Calculated properties

amorphous Al2O3 on amorphous SiO2, Al atom (bonded to 3 O at 1.72 to 1.97 Å and 1 Al at 2.57 Å; 2.6 Å from the defect's centre; 0.7 Å into the amorphous Al2O3 from the interface) at an O vacancy with added H (charge -1; 1.4 Å into the amorphous Al2O3 from the interface) in a stack by HSE06 ΔSCF (remark: atoms' shifts narrowly missed their lab check; one small model of the interface; includes a wider rearrangement of the stack; the frozen core made Al's shifts 12% off in test molecules) => Al 2p core-level shift relative to the same atom in the defect-free structure -1.33 eV